First-principles data

formula, case, theory, remark, result
"initially bare monoclinic HfO2(-111), after adding 10.7 HF per nm²", "one impact of a neutral 25 eV Ar atom, incident along the normal, on a line that passes 1.26 Å from H 0.3 Å below the top and 1.79 Å from F 0.2 Å below the top, slab at 0 K, depths below the host's highest atom, negative above it", r2SCAN molecular dynamics, "the total energy wasn't well conserved; one trajectory, not a mean", ΔE_pot at 1.2 fs -0.02 eV; ΔE_pot at 7.1 fs 0.07 eV; ΔE_pot at 13 fs 0.73 eV; ΔE_pot at 19.1 fs 2.72 eV; ΔE_pot at 25.6 fs 4.21 eV; ΔE_pot at 32.8 fs 7.81 eV
non-crystalline In–Ga–Zn oxide with [In]:[Ga]:[Zn] = 3:1:1, "O atom (bonded to 2 In, 1 Ga and 1 Zn; 3.47 Å from the defect) at an O vacancy (charge +2; the missing O was bonded to 3 In and 1 Zn; nearest metals In at 2.2 Å, In at 2.4 Å, Zn at 2.7 Å, In at 2.7 Å and Zn at 2.9 Å)", r²SCAN, "such values missed their lab check; a learned potential made the glass; the sign means little, as η is near 1", oxygen-17 quadrupolar coupling C_Q -2.01 MHz; η (EFG) 1